{"compound": "amorphous In-Ga-Zn-O (In:Ga:Zn = 3:2:1)", "system": "O atom (of a hydroxyl; neighbours Ga at 1.85 Å (which has 4 O), Zn at 2.18 Å (5 O); H at 0.972 Å; 0.97 Å from the defect) at interstitial H (charge +1; as a hydroxyl; nearest metals Ga at 2.4 Å, Zn at 2.5 Å, Ga at 3.1 Å, In at 3.2 Å and Zn at 3.7 Å), broadened by 1 eV, energy scale aligned to the experimental peak of ZnO", "method": "r2SCAN with half a core hole", "remark": "such values missed their lab check; a learned potential made the glass", "E_onset (O K-edge, σ = 0.25 Mb) [eV]": 534.17, "center of mass of the O K-edge XAS spectrum between 528 and 548 eV [eV]": 539.80, "position of the only O K-edge absorption peak [eV]": 537.9}
{"compound": "pristine RuO₂(110)", "system": "ordered monolayer of the alcohol C8H18O (R-OH → RO* + H*, R = octyl, H* on a surface anion), Γ = 3.4 molecules nm⁻², 2/cell", "method": "BEEF-vdW on rev-vdW-DF2 geometries", "remark": "this kind of calculation missed its lab check; r2SCAN+rVV10's magnetism here may be an artefact; such changes were mostly too negative; without spin, though the layer may be magnetic", "ΔΦ [eV]": -0.55}
{"compound": "a-In-Zn-O (cation ratio In:Zn = 2:1)", "system": "In atom (bonded to 6 O at 2.10 to 2.24 Å), quenched sample no. 8, free of defects", "method": "HSE06 on r2SCAN geometries", "remark": "such values missed their lab check, which had only other elements; a learned potential made the glass", "¹¹⁵In nuclear quadrupole coupling constant (C_Q) [MHz]": 194}
{"compound": "N on Si's site with added H near the interface of nitrided SiO2 on 4H-SiC(11-20)", "system": "interface 1, 2.3 Å inside the 4H-SiC", "method": "TASK", "remark": "one site in one model; a metastable level in HSE06; the passivant doesn't stay bonded at the defect; includes a wider rearrangement of the stack; its depth differs with its charge; the same calculation in HSE06 missed its lab check", "Et − Ev (+2/+1), 4H-SiC [eV]": 1.06, "Et − Ev (+1/0), 4H-SiC [eV]": 0.25}